DFT results

PET-OMat-S (machine-learned potential) gives CsCl-type ScAs a formation energy of -0.88 eV per atom. When ScAs (NaCl type, Fm-3m) is measured, the formation enthalpy is -272.7 kJ/mol (298 K). LDA predicts that Y3O2 [R-3m] has a formation energy of -2.60 eV per atom. rev-vdW-DF2 predicts that SrO4 [P2/m] has a formation energy of -1.15 eV per atom. RPA@r2SCAN gives MoP2 [C2/m] a formation energy of -0.51 eV per atom. GGA-PBEsol predicts that CuHg2InSe4 [Cm] has a formation energy of -0.30 eV per atom. r²SCAN predicts that MgCdZn2S4 [R3m] has a formation energy of -1.08 eV per atom. LDA predicts that Hf3Se4Te2 [C2/m] (remark: doubtful: it includes the strain energy of another functional's geometry) has a formation energy of -1.16 eV per atom. LDA gives In4B2As5Sb [P3m1] a formation energy of 0.22 eV per atom. GGA-PBEsol predicts that MnAu2In [Pmmm] has a formation energy of -0.04 eV per atom. LDA predicts that Pd3Ag2Bi [Cmmm] (remark: doubtful: it includes the strain energy of another functional's geometry) has a formation energy of -0.11 eV per atom. vdW-DF3-opt2 gives In2Al4N5As [P3m1] a formation energy of -0.73 eV per atom. HSE predicts that NaInAsH [P63mc] has a formation energy of -0.33 eV per atom. LDA gives CsCuF3 [P4/mbm] (remark: doubtful: it includes the strain energy of another functional's geometry) a formation energy of -2.32 eV per atom. rev-vdW-DF2 predicts that VRe3Te8 [R-3m] has a formation energy of 0.12 eV per atom. TPSS predicts that BaPbTi2O6 [Pmm2] (remark: doubtful: it includes the strain energy of another functional's geometry) has a formation energy of -2.78 eV per atom. WC gives K2Pd [P6/mmm] a formation energy of 0.29 eV per atom.